DFT results

rev-vdW-DF2//r2SCAN+rVV10 predicts that the etch step *InF + HCl(g) → *InF-Cl + H (on 1 O) (HCl splitting its H-Cl bond) on In2O3(111) (bixbyite, fluorinated, 3.4 bridging F/nm²) (at a site with one In that starts bonded to O at 2.15, O at 2.16, O at 2.20, O at 2.25, O at 2.27 and F at 2.28 Å, 1.78 nm² cell) (remark: not checked against measurements; other bonds change too; the product isn't quite the equation's) has a product energy relative to the separated reactants of -1.20 eV.
r²SCAN predicts that shear displacement by [1-10] across the (001) plane in niobium monophosphide (No. 109) (d = 1.91 Å between the atomic planes on either side of the cut) (remark: not checked against measurements) has an unstable stacking-fault energy, relaxed only along the normal of 1603 mJ/m², a position of the unstable stacking fault as a fraction of the slip vector (normal relaxation only) of 0.25 and a maximum restoring stress, relaxation along the plane normal only of 21.35 GPa.
ωB97X-D3(BJ) gives gaseous Se(OEt) (name: ethoxoselenium) a Hirshfeld charge on Se of 0.06 e, a Hirshfeld partial charge of the ethoxo group of -0.06 e, a Hirshfeld spin on Se of 0.80 and a Hirshfeld spin on the OEt group of 0.19.
r2SCAN+rVV10 gives polar orthorhombic (Pca21) ZrO2 with Lu on 12.5% of the cation sites and compensating vacancies on 3.12% of the O sites (zero stress, single Zr28Lu4O62 SQS cell, homogeneous polarization switching with polar and spacer layers interchanged) a mean anion displacement between the two polarization states, relative to the cations of 0.455 angstrom and an effective anion charge averaged over the switching path of -1.99 e.
B2GP-PLYP-D3(BJ)//ωB97X-D3(BJ) gives the gas-phase ion-pair formation e⁻ + GeF4(NMe3) → GeF3(NMe3)⁺ + F⁻ + e⁻ (remark: not checked against measurements) a 0 K thermochemical threshold energy of 8.16 eV.
ωB97X-D3(BJ) gives gaseous Mo(tBu)Cl5⁻ (doublet, rearranged, anion of: (tert-butyl)pentachloromolybdenum) (remark: lacks the spin-orbit correction) an energy of zero-point vibrations of 3.509 eV.
LAK gives the potassium rhodium arsenide KRh2As2 (No. 139) (r2SCAN-relaxed structure) an average carrier speed at the Fermi level of 5.91 ×10⁵ m/s.
HSE06 gives the (H_{i} + Mg_{Si}) complex in 4H-carborundum (4H polytype, charge +1, spin 1, on the quasi-cubic site of Si, about Cs symmetry, nucleus: Mg with 4 C at 2.10 to 2.16 Å, part of the defect, 2.13 Å from the atom with the most spin) a ²⁵Mg nuclear quadrupole coupling constant of -4.26 MHz, an asymmetry parameter of the electric-field-gradient (EFG) tensor of 0.56, a spin density integrated over the atom's Voronoi cell of 0.092 electrons, an integrated s spin density inside the atomic PAW sphere of -0.010 electrons, an integrated p spin density inside the atomic PAW sphere of 0.035 electrons and a Nd↑ − Nd↓ in the atom's PAW sphere of 0.014 electrons.
HSE06 gives O-deficient site (V_O) with 2 F added, close to the a-SiO2/a-InGaZnO4 interface (z = 3.3 Å into amorphous InGaZnO4, with z = 0 at interface 1) (remark: one site in one model; shallow levels aren't counted) a lowest-formation-energy charge state across the whole amorphous InGaZnO4 band gap of 0.00 e.
RPBE + Boltzmann transport predicts that intermetallic SrCu2Ga (No. 166) (remark: the same calculation in r2SCAN missed its lab check) has a ρa(373 K), phonon-limited of 14.6 uOhm cm, a ρc(373 K), phonon-limited of 96.2 uOhm cm and a direction-averaged phonon-limited resistivity at 373 K of 20.4 uOhm cm.
r2SCAN+rVV10 predicts that the reaction C2H3O2* → CH3* + CO2 at a full inhibitor layer of acetic acid (bound by AcOH → C2H3O2* + ½ H2; 6.7 per nm²) on bare Cu(111) (1.48 nm² cell) (remark: this method missed its lab check on layers' densities and losses; the gaseous product is hardly bound there) has a reaction energy to the adsorbed products of 2.63 eV.
r²SCAN predicts that an O atom (bonded to 2 In and 2 Zn; 2.94 Å from the defect) at an O vacancy (charge 0; the missing O was bonded to 1 In and 3 Zn; nearest metals Zn at 1.7 Å, Zn at 1.8 Å, In at 2.0 Å, Zn at 2.4 Å and In at 3.3 Å) in amorphous InZnO_x (In/Zn = 1/3) (remark: such values missed their lab check; a learned potential made the glass) has a ¹⁷O quadrupolar coupling constant C_Q of 1.54 MHz and an EFG tensor asymmetry of 0.42.
r2SCAN + a Boltzmann size-effect model predicts that rutile iridium(IV) oxide ((001) single crystal, transport along [100], fully diffuse surface scattering (p = 0)) (remark: not checked against measurements; its bulk resistivity comes from a calculation that missed its lab check) has an electrical resistivity as a 5 nm thin film at 295 K of 14.4 uOhm cm, an electrical resistivity as a 10 nm thin film at 295 K of 10.8 uOhm cm and an electrical resistivity as a 20 nm thin film at 295 K of 8.87 uOhm cm.
r2SCAN+rVV10 predicts that the reaction Si-O + HF → Si-F + H-O of one molecule with one Si-O bond in borosilicate glass with four B to 15 Si (modelled as Si30B8O72) (at one 1.63 Å bond picked for a low product, with the attacked Si bonded to 4 O, and the leaving O to 1 B and 1 Si at an angle of 137° to the bond, at the transition state) (remark: the glass is a bond-switching model) has a net Bader charge of the silicon atom under attack of 3.27 e, a net atomic charge of the leaving O from Bader analysis of -1.56 e, a QTAIM charge of the molecule's F atom of -0.79 e and a q_Bader(transferred H) of 0.70 e.
HSE06-D3(BJ)//r2SCAN+rVV10 gives the reaction O-[C4H12NSi]* + HfCl4 → O-HfCl3* + [C4H12NSi]Cl* at a full inhibitor layer of bis(dimethylamino)dimethylsilane (bound by SiMe2(NMe2)2 + H* → SiC4H12N* + C2H7N; 2.3 per nm²), less one molecule per cell, on hydroxylated monoclinic ZrO2(-111) with 4.5 bridging OH nm⁻² (supercell area of 1.33 nm²) (remark: not checked against measurements) a transition-state energy relative to the separated reactants of -1.09 eV, an activation energy from the adsorbed state of 2.51 eV and a reaction energy from the separated reactants to the adsorbed products of -2.15 eV.
ωB97M-V/SMD//B3LYP-D4 predicts that the transformation of NH3 plus SiH2(SiH3)2 into SiH(NH2)(SiH3)2 plus H2 under aqueous conditions (undissociated solutes at 1 mol L⁻¹ in pure water, no explicit solvent molecules) (remark: checked against only a few measurements) has a G(products) − G(reactants) at 25 °C of -5.5 kJ mol⁻¹ and an electronic reaction energy of -1.7 kJ mol⁻¹.